| compound | space group | system | functional | remark | result |
|---|---|---|---|---|---|
| In2 La3 | - | (010) thin film, approx. thickness 7 Å, Pb instead of the outermost In | HSE06 hybrid DFT | - | computed VBM–CBM gap 0.00 eV |
| Fe5 Ga3 | No. 65 | - | PET-OMat-S (machine-learned potential) | - | shear modulus (VRH average) 50.06 GPa; Young's modulus (Voigt–Reuss–Hill average) 131.0 GPa; Poisson's ratio (Voigt–Reuss–Hill average) 0.308 |
| As3 Be4 Rb1 | No. 123 | neutral V_Rb, 32-atom supercell, elemental reference states | MACE-MPA-0 (machine-learned potential) | - | ΔEf 1.17 eV |
| Cd1 H1 K2 Sb1(010) surface | No. 11 | 9.6 Å slab | DFT (PBEsol) | - | E_vac − E_CBM 2.03 eV |
| fluorite-type PtIn2 | - | Al_Pt, 1 out of 8 | TM | doubtful: it includes the strain energy of another functional's geometry | ΔE_sub 1.76 eV |
| Hf2 Mg1 S4(001) surface | No. 12 | 5.5 Å slab | mBEEF | doubtful: it includes the strain energy of another functional's geometry | surface energy per unit area 1.53 J/m2 |
| Cr3 Ge2 Mo3 | No. 155 | - | SevenNet-l3i5 (machine-learned potential) | - | E_form -0.15 eV atom⁻¹ |
| Mn2 O8 W1 Zr1(010) surface | No. 65 | 3.5 Å slab | PBEsol+SOC | not the ground state | maximum site-projected spin moment 3.629 μB; magnitude of the largest atomic orbital magnetic moment 0.003 μB |
| FrLuS2 | P63/mmc | (11-20) surface, 7.9 Å film | DFT (PBEsol) | - | E_vac − E_CBM 1.84 eV |
| F6 Ni1 Sr1(11-20) surface | No. 166 | 10.7 Å slab | PBEsol+U | - | ionization energy 8.89 eV |
| Fe1 Mn1 S2 | No. 115 | freestanding sheet, number of layers: 4 | HSE06+D3(BJ) | - | net spin moment 1.75 Bohr magnetons per atom |
| V6AlN | R-3 | - | DFT (PBEsol) | - | mean atomic volume 12.4 Å^3/atom |